First-principles data

| compound | space group | theory | absorption of a small sphere in water (400 to 700 nm) [μm²/μm³] | absorption of a small sphere in water (700 to 1350 nm) [μm²/μm³] |
|---|---|---|---|---|
| Pd8Bi2S | Immm | r²SCAN | 18 | 4.4 |
| ordered YGe0.25Si0.75 | Pmm2 | r²SCAN | 12 | 7.5 |
| SrLa4In5 | P4/mmm | r²SCAN | 20 | 4.4 |
| Mg8Rh2Ga | C2/m | r²SCAN | 14 | 3.7 |
| Mg2Pd3Au | Cmmm | r²SCAN | 22 | 5.3 |
| TiMnPt6 | P4/mmm | r²SCAN | 8.3 | 2.9 |
| La8CuGa2 | C2/m | r²SCAN | 15 | 3.8 |
| SrMgInAl2 | Imm2 | r²SCAN | 11 | 5.1 |
| Ca2MgSi2 | C2/m | r²SCAN | 10 | 2.9 |
| SrGa3Al4 | P4/mmm | r²SCAN | 8.1 | 2.6 |
| Zr3RuRh2Ga3 | P-62m | r²SCAN | 8.6 | 6.3 |
| Co2HfSi | Fm-3m | r²SCAN | 6.5 | 3.3 |
| Ca3Pd4Ge4 | Immm | r²SCAN | 28 | 9.0 |
| Ca3MgCu | P21/m | r²SCAN | 62 | 3.9 |
| BaLaAu2Zn2 | P-3m1 | r²SCAN | 35 | 4.8 |
| ScZr2Ni4Ge4 | Immm | r²SCAN | 13 | 4.1 |
| LaHfAuAs3 | P21/m | r²SCAN | 12 | 6.8 |
| RhPdCuIn | F-43m | r²SCAN | 19 | 5.7 |
| Lu4Ru7Ge6 | Im-3m | r²SCAN | 12 | 4.6 |
| ordered Hf0.75Zr0.25Al2 | R3m | r²SCAN | 11 | 3.5 |
| Mg8RuAu2 | Immm | r²SCAN | 16 | 4.7 |
| MgHf5Ru6 | Immm | r²SCAN | 10 | 6.2 |
| Ba2GaSi | Amm2 | r²SCAN | 14 | 4.7 |
| TiIrSi | Pnma | r²SCAN | 12 | 3.4 |
| Zr2Ti5Ni2Al | P4/mbm | r²SCAN | 14 | 4.2 |
| BiSc8S4 | I4/m | r²SCAN | 23 | 6.8 |
| Sc2Ti3TaN6 | C2/m | r²SCAN | 45 | 2.5 |
| YPt3Zn2 | P63/mmc | r²SCAN | 22 | 4.8 |
| Rb2InSb2 | C2/m | r2SCAN+rVV10 | 11 | 3.1 |
| ordered Mg0.5Zn4.5Cu | P6/mmm | r²SCAN | 8.6 | 2.7 |
| ordered Ba0.5Ca0.5Mg5 | Pmmm | r²SCAN | 15 | 3.7 |
| MgAu5Ge | P4/mmm | r²SCAN | 25 | 2.6 |